First-principles data

1. CdZn2Se3 (Cc): DD-RSH-CAM with spin-orbit coupling calculated energy gap 2.51 eV
2. tetragonal Sc$_2$Ti$_2$O$_7$ (I-4, no. 82): r2SCAN+rVV10 DOS effective mass of electrons m$_{de}$ 8.07 m_e, density of states effective mass of holes m$_{dh}$ 2.35 m_e, smallest vertical gap to the next band up among states near the conduction band edge 0.04 eV, lightest principal electron mass 3.34 m_e, largest principal value of the conduction-band effective mass tensor 22.14 m_e, energy of the lowest opposite-spin conduction state above the conduction band minimum 0.00 eV
3. CrIr3 (Pm-3m): r²SCAN shear modulus 220 GPa, elastic modulus (E) 534 GPa
4. monoclinic CrIr$_5$ (C2/m, no. 12): r²SCAN average volume per atom 14.0 Å3/atom
5. hexagonal ScZr$_3$ (P6$_3$/mmc, no. 194): r2SCAN+rVV10 shear modulus 47 GPa, elastic modulus (E) 120 GPa
6. tetragonal La$_2$Pd$_2$O$_5$ (P4$_2$/m, no. 84): r²SCAN crystal density 7.49 g/cc, E$_{hull}$ (compound itself excluded from the hull) -60 meV per atom, atomisation energy per atom 5.76 eV atom⁻¹; vs measured: density = 7.555 g/cm³ (powder, X-ray)
7. orthorhombic Ca$_2$PtO$_4$ (Cmmm, no. 65), (010) surface plane: r²SCAN surface energy per unit area 1.19 J m⁻²
8. cadmium thiogallate (CdGa$_2$S$_4$): HSE calculated smallest valence-to-conduction band separation at the same k-point 3.30 eV, calculated band gap in the presence of spin-orbit coupling 3.28 eV; vs measured: smallest direct gap = 3.44 eV (optical absorption), band gap = 3.44 eV (298 K, direct; nature of gap disputed, absorption)
9. Lu5Pd2Bi (I4/mcm): r2SCAN+rVV10 B$_0$ 77 GPa
10. monoclinic AgGaTeS (Cc, no. 9), Sb$_{Te}$ defect: the study of a defect (r2SCAN+rVV10, against HSE06's band edges) energy of formation of the defect with the Fermi energy at the gap centre, in the growth limit that favours it 0.96 eV
11. La5Mo2O12 (C2/m), (11-2) surface: r²SCAN surface energy per unit area 0.74 J m⁻²
12. rhombohedral CrTi$_3$Te$_8$ (R-3m, no. 166): r2SCAN+rVV10 E$_{exfol}$ 21.8 meV/Å²
13. monoclinic K$_2$Cu$_2$ZrS$_4$ (C2/m, no. 12): r2SCANh ΔH$_f$ -1.33 eV atom⁻¹
14. tetragonal Na$_2$CdSiO$_4$ (I-42m, no. 121): r²SCAN shear modulus 31 GPa, elastic modulus (E) 82 GPa
15. orthorhombic PtSiSb (Pbca, no. 61): r²SCAN B$_0$ 135 GPa
16. LiInTe2 (I-42d): QSGW with the vertex bandgap E$_g$ (QSGW + vertex) 2.99 eV, lowest direct QP bandgap (QSGW incl. vertex correction) 2.99 eV; vs measured: band gap = 1.46 eV (chalcopyrite)
17. HfNbO4 (hafnium niobium oxide) (I41md): r²SCAN crystal density 7.54 g/cc, E$_{hull}$ (compound itself excluded from the hull) 87 meV per atom, atomisation energy per atom 7.24 eV atom⁻¹
18. tetragonal ZrTi$_2$Ga$_5$ (I4/mmm, no. 139): r²SCAN magnetization M 0.00 μ_B/atom
19. Au2Ga2Sb (P63/mmc): r²SCAN ΔH$_f$ -0.14 eV atom⁻¹
20. cubic RuTeSe (P2$_1$3, no. 198): an optimally tuned hybrid (PBE-based) tuned amount of Fock exchange in the short range 4.9 %, spread of the Wannier function used for tuning 2.15 Å²
21. tetragonal Y$_7$Sn$_3$C$_2$ (I4/mmm, no. 139): r2SCAN+rVV10 B$_0$ 79 GPa
22. hexagonal MnPd$_3$Ge$_2$ (P-62m, no. 189), (10-10) surface plane: r²SCAN surface energy per unit area 1.40 J m⁻²
23. monoclinic Ti$_8$ON$_3$ (C2/m, no. 12): r²SCAN ΔH$_f$ -1.57 eV atom⁻¹
24. monoclinic ReGe$_2$ (C2/m, no. 12), (20-1) surface plane: RPBE work function Φ 4.36 eV
25. trigonal ZrW$_2$O$_8$ (P-3m1, no. 164), scheme: MBD-FI, parts: layers: HSE06+TS interlayer binding energy at the HSE06+TS level 41.2 meV/Å²
26. M-YTaO$_4$: r²SCAN high-frequency relative permittivity 4.30, min. optical phonon freq. (Γ point) 116 cm^-1, wavenumber of the highest vibrational mode at the Brillouin zone center with TO–LO splitting 829 cm^-1
27. alpha-TeO$_2$, Y$_{Te}$ defect: the study of a defect (r2SCAN, along one configuration coordinate) full width at half-maximum (FWHM) of the defect-related PL band at 300 K 0.60 eV, Huang-Rhys factor of the defect 14.8
28. monoclinic Na$_2$Mn(SO$_4$)$_2$ (C2/c, no. 15): r2SCAN+U+rVV10 magnetization M 0.00 μ_B/atom
29. cubic Zr$_6$Ni$_{16}$Al$_7$ (Fm-3m, no. 225): r²SCAN shear modulus 84 GPa, elastic modulus (E) 216 GPa
30. tetragonal Mn$_2$NiPtSb$_2$ (I-42d, no. 122): r²SCAN magnetization M 1.37 μ_B/atom
31. orthorhombic Lu$_2$Ni$_2$In (Cmmm, no. 65), (010) surface plane: learned potential, on a structure that it relaxed and DFT didn't E$_{ads}$ of CO (MLIP energy and geometry, no DFT relaxation) -1.70 eV
32. rhombohedral Ti$_3$N (R-3c, no. 167): r2SCAN+rVV10 crystal density 4.79 g/cc, E$_{hull}$ (compound itself excluded from the hull) 29 meV per atom, atomisation energy per atom 5.99 eV atom⁻¹, DOS at E$_F$ 0.74 per eV per atom